According to harmonic transition-state theory on RPBE//rev-vdW-DF2, the reaction AlH3(N(CH3)3)* → AlH3* + N(CH3)3* on Al-terminated Al3Ti(110) precovered with 6.4 I per nm² (simulation cell of 1.4 nm² in the surface plane) (remark: the layer has a lower arrangement that the search missed; any barrier to entering the layer is left out; only an estimate, as no saddle converged; may be too fast, as any rise to the separated fragments isn't counted) has a log10 of the unblocked reaction probability per gas-surface encounter at 300 °C (no blocking by the layer) of -10.2. According to DFT (r2SCAN), a freestanding [100]-oriented nanowire, 0.44 nm in diameter, of tantalum carbide (Fm3̄m, #225) (wire stoichiometry Ta₃C₃, 6 atoms in the 1D unit cell) (remark: this method missed its lab check on elements' work functions) has a work function of 3.72 eV. According to HSE06 ΔSCF on r2SCAN+rVV10 geometries, an N atom (in C7H12NOZr; bonded to 2 C and Zr) of the adsorbed product of the step O-Zr(C5H5)(NMe2)2* + H2O → O-Zr(C5H5)(NMe2)(OH)* + HNMe2 (earlier: ZrCp(NMe2)3 binds at O-H and loses NMe2 as HNMe2) on α-cristobalite SiO2(101) with 4.9 single silanols per nm² (coverage 0.61 per nm²) (remark: not checked against measurements; the product may have lower forms) has a N 1s BE shift relative to the average over 3 N atoms with 2 C and one Zr neighbor in free ZrCp(NMe2)3 molecules of 0.66 eV. According to rev-vdW-DF2//r2SCAN+rVV10, restructured a-Si₃N₄ with NH₂ and NH groups after adsorption of 5.2 HF molecules per nm² (lateral cell area of 1.16 nm²) (remark: a rebuilt layer, which a real surface needn't reach; one patch of a glass that a learned potential made; the starting surface has a lower form) has a vacuum level shift relative to the unmodified surface, referenced to the electrostatic potential deep in the slab of 0.39 eV. According to DFT (LDA), Y-doped tetragonal (P42/nmc) Hf₀.₅Zr₀.₅O₂ with Y on 12.5% of cation sites and compensating vacancies on 3.12% of O sites (epitaxial constraint: polar phase (001), biaxial strain +2%, orientation of lowest energy for this phase, 1 SQS, Hf₁₄Zr₁₄Y₄O₆₂) (remark: the same calculation in r2SCAN+rVV10 missed its lab check; the tetragonal cell is distorted, and is tetragonal only on average) has a total energy difference with respect to the Pca2_1 ferroelectric film of 8.3 meV per formula unit. At the level of a mean-field microkinetic model on r2SCAN+rVV10//rev-vdW-DF2 (worse than guessing on published processes), thermal ALD of RuAl on Al-terminated RuAl(100) from Ru(C6H6)(chd), then AlH(CH3)2 (doses: 10 Pa for 2 s then 100 Pa for 10 s, with 5 s purges, chd: 1,3-cyclohexadiene) (remark: this model missed its lab check; growth from the precursor alone may be false; the model has no sink for the precursor's carbon, so any that stays limits growth; some by-products' volatility is assumed; the cycles deposit an excess of the co-reactant's metal, with solid C favoured; the co-reactant alone keeps depositing its own metal) shows a net Ru atom uptake per ALD cycle at 400 °C of 0.010 atoms/nm². According to r2SCAN ΔSCF, a Ti atom (bonded to 5 N at 2.08 to 2.17 Å and 1 O at 2.09 Å; bonded to the added O; 4.4 Å into the electrode from the electrode's other outer plane) at interstitial O (2.4 Å into the electrode from the electrode's outer plane) in a stack of TiN(001)/m-HfO₂(010)/TiN(001) stack with 7.5 extra O atoms per nm² (remark: atoms' shifts narrowly missed their lab check; one small model of the interface; includes a wider rearrangement of the stack) has a change in the same atom's Ti 2p binding energy on introducing the defect of 0.12 eV. According to r2SCAN with a full core hole, an O atom (neighbours In at 2.03 Å (which has 6 O), In at 2.08 Å (5 O), In at 2.08 Å (6 O)) in amorphous oxide with a metal composition of In:Ga:Zn = 2:1:3 (no defects, quench #4, broadening = 1 eV, energy calibrated to expt. ZnO peak) (remark: such values missed their lab check; a learned potential made the glass) has an oxygen K-edge photoabsorption onset (defined by σ reaching 0.25 Mb) of 531.56 eV, a centre of gravity of the oxygen K-edge X-ray absorption spectrum over 528–548 eV of 538.45 eV, an O K-edge XANES peak energy (peak 1 of 2) of 533.1 eV and an O K-edge absorption peak energy (2nd of 2 peaks) of 539.1 eV.